compound; symmetry; method; remark; result
NbNi2; Cmcm; HSE06 hybrid DFT; doubtful; "electronic density of states near the Fermi level (within about 0.2 eV) 0.347 states/eV per atom; VRH shear modulus G 82.41 GPa; aggregate Young's modulus Y (VRH) 219.9 GPa; Poisson's ratio (Hill) 0.334; longitudinal wave velocity of the polycrystalline aggregate 6.048 km s⁻¹; isotropic aggregate VS 3.019 km s⁻¹"
AuCa₂P₂Pt; P6̄m2; DFT-LDA; -; electronic density of states near the Fermi level (within about 0.2 eV) 0.283 states/eV per atom